compound & space group & case & method & remark & result \\
\hline
monoclinic CoPtNi$_6$Si$_8$ & Pm & at a pressure of 5 GPa & DFT-PBEsol & - & longest Pt bond length in the first coordination shell 2.746 Å; relative volume change -2.479 % \\
orthorhombic FeCo$_5$Pt$_6$ & Cmmm & - & DFT-PBE & - & longest Pt bond length in the first coordination shell 2.711 Å \\
monoclinic Co$_2$PtNiSi$_4$ & Pm & under biaxial strain of -1.5% in the (001) plane & DFT-PBEsol & - & longest Pt bond length in the first coordination shell 2.827 Å; perpendicular strain ε$_⊥$ along the (001) normal 1.407 % \\
monoclinic Pt$_2$SSe$_2$Te & Pm & under biaxial strain of -1.2% in the (100) plane & PBE+D3(BJ) & - & longest Pt bond length in the first coordination shell 2.668 Å; perpendicular strain ε$_⊥$ along the (100) normal 1.843 % \\
Pd3Ru2PtSi3 & Amm2 & +2% biaxial strain in the (001) plane & DFT-PBEsol & - & longest Pt bond length in the first coordination shell 2.981 Å; perpendicular strain ε$_⊥$ along the (001) normal -2.658 % \\
monoclinic PtNi$_7$Si$_8$ & Cm & under uniaxial strain of -1.5% in the [010] direction & DFT-PBE & - & longest Pt bond length in the first coordination shell 2.753 Å; mean strain normal to the load axis 0.656 % \\
monoclinic Ti$_3$PtSi$_4$ & Pm & under biaxial strain of +3% in the (001) plane & DFT-PBEsol & doubtful & longest Pt bond length in the first coordination shell 2.734 Å \\
monoclinic PtNiAl$_2$ & P2$_1$ & under biaxial strain of +0.8% in the (010) plane & DFT-PBEsol & - & longest Pt bond length in the first coordination shell 2.964 Å; perpendicular strain ε$_⊥$ along the (010) normal -0.638 % \\
orthorhombic PtSn$_4$ & Ccce & under biaxial strain of +1.5% in the (001) plane & DFT-r2SCAN & - & longest Pt bond length in the first coordination shell 2.822 Å; perpendicular strain ε$_⊥$ along the (001) normal -1.112 % \\